In2AlGa3N6 [P1, #1] / r2SCAN+D3(BJ) / hole effective mass (harmonic mean over directions) 0.405 m_e
ScPdP [F-43m, #216] / mBJ / hole effective mass (harmonic mean over directions) 0.233 m_e
LuCuO2 [P6_3/mmc, #194] / MS0 (remark: doubtful) / hole effective mass (harmonic mean over directions) 4.069 m_e
Pb3ZnSTe2Se [Pm, #6] / r2SCAN+rVV10+SOC (remark: doubtful) / hole effective mass (harmonic mean over directions) 0.228 m_e
MgZnSi2As4 [Pc, #7] / mTASK / hole effective mass (harmonic mean over directions) 0.347 m_e
RbMgP3O6 [R3, #146] / DFT-PBEsol / hole effective mass (harmonic mean over directions) 1.766 m_e / Hill-averaged shear modulus G_H 21.79 GPa / VRH Young's modulus 53.17 GPa / C11 45.35 GPa / C12 12.86 GPa
Ga4Al3P4As3 [R3m, #160] / DFT (LDA) / hole effective mass (harmonic mean over directions) 0.221 m_e
Rb2KI3 [P-3m1, #164] / DFT-PBEsol / hole effective mass (harmonic mean over directions) 1.035 m_e / Hill-averaged shear modulus G_H 5.52 GPa / VRH Young's modulus 14.25 GPa / C11 18.43 GPa / C12 6.27 GPa
Au2HgCl2Br2 [C2, #5] / DFT-PBEsol / hole effective mass (harmonic mean over directions) 1.607 m_e
AgNa2YCl6 [R3, #146] / DFT-r2SCAN (remark: doubtful) / hole effective mass (harmonic mean over directions) 4.124 m_e
Mg2ZrS2O2 [Cm, #8] / optPBE-vdW / hole effective mass (harmonic mean over directions) 0.709 m_e / enthalpy of mixing ΔH_mix from the C2/m end members Mg2ZrO4 and Mg2ZrS4 76.86 meV per atom
ScInS2 [R3m, #160] / DFT-r2SCAN / hole effective mass (harmonic mean over directions) 0.316 m_e
AgBS2 [C2/c, #15] / rVV10 / hole effective mass (harmonic mean over directions) 0.740 m_e / Hill-averaged shear modulus G_H 16.12 GPa / VRH Young's modulus 41.90 GPa / ν_VRH 0.300 / aggregate compressional wave velocity V_P 3.835 km s⁻¹
KRbSrCd2S4 [Cm, #8] / SG4 (remark: doubtful) / hole effective mass (harmonic mean over directions) 1.023 m_e
HgZn2SSe2 [Imm2, #44] / DFT-r2SCAN / hole effective mass (harmonic mean over directions) 0.222 m_e
K4AuBr2Cl [P2/m, #10] / optB88-vdW (remark: doubtful) / hole effective mass (harmonic mean over directions) 1.881 m_e
BaGa2B2O7 [R32] / DFT-PBEsol (remark: doubtful) / hole effective mass (harmonic mean over directions) 8.291 m_e
Ge6SSe4Te [P3m1, #156] / DFT-PBEsol (remark: doubtful: the gap is so narrow that the bands may be inverted) / hole effective mass (harmonic mean over directions) 0.331 m_e
CaNbNO2 [P4mm] / TASK (remark: doubtful) / hole effective mass (harmonic mean over directions) 0.642 m_e
CsAlSeS [Ama2, #40] / MVS (remark: doubtful) / hole effective mass (harmonic mean over directions) 2.960 m_e
Li2RhO2F [P-3m1, #164] / DFT-PBEsol (remark: doubtful) / hole effective mass (harmonic mean over directions) 5.683 m_e
Ba2P2O7 [C2/m, #12] / DFT-HSE06 (remark: doubtful) / hole effective mass (harmonic mean over directions) 2.835 m_e
SnGeS4 [P-42c] / DFT-PBEsol (remark: doubtful) / hole effective mass (harmonic mean over directions) 7.344 m_e
Y2S2Te [P-3m1, #164] / r2SCAN-L / hole effective mass (harmonic mean over directions) 0.435 m_e